Simulation summary

KGe2Cl5 [I4/mcm] by r²SCAN+rVV10 => mean Bader charge (K) 0.88 e, mean Bader charge (Ge) 1.17 e, mean Bader charge (Cl) -0.64 e
CaMg3Ag2 [P63/mmc] by r2SCAN => mean Bader charge (Ca) 1.36 e, mean Bader charge (Mg) 1.27 e, mean Bader charge (Ag) -2.59 e
intermetallic Cu14ZnGa [Amm2] by r2SCAN => mean Bader charge (Cu) -0.03 e, mean Bader charge (Zn) 0.19 e, mean Bader charge (Ga) 0.20 e
Bi2PdO4 [P4/ncc] by r2SCAN => mean Bader charge (Bi) 1.87 e, mean Bader charge (Pd) 0.86 e, mean Bader charge (O) -1.15 e
Nb2Co [I4/mcm] by r2SCAN => mean Bader charge (Nb) 0.60 e, mean Bader charge (Co) -1.20 e
intermetallic Mg3Zn2In [Cmmm] by r2SCAN => mean Bader charge (Mg) 1.52 e, mean Bader charge (Zn) -1.52 e, mean Bader charge (In) -1.52 e
intermetallic Mg2SnBi [P4/mmm] by r²SCAN+rVV10 => mean Bader charge (Mg) 1.45 e, mean Bader charge (Sn) -1.41 e, mean Bader charge (Bi) -1.48 e
Ag2SnTe3 (silver tin telluride) [Imm2] by r²SCAN+rVV10 => mean Bader charge (Ag) 0.13 e, mean Bader charge (Sn) 0.78 e, mean Bader charge (Te) -0.35 e